{"formula": "gaseous SiMeF3⁻", "case": "doublet, anion of: trifluoro(methyl)silane", "xc": "ωB97X-D3(BJ)", "remark": "the ion is at best metastable", "largest F-Si-F angle [degrees]": 163}
{"formula": "gaseous Si(nPr)F3⁻", "case": "doublet, anion of: trifluoro(propyl)silane", "xc": "ωB97X-D3(BJ)", "remark": "the ion is at best metastable", "largest F-Si-F angle [degrees]": 163}
{"formula": "gaseous Si(nBu)F3⁻", "case": "doublet, anion of: butyltrifluorosilane", "xc": "ωB97X-D3(BJ)", "remark": "the ion is at best metastable", "largest F-Si-F angle [degrees]": 164}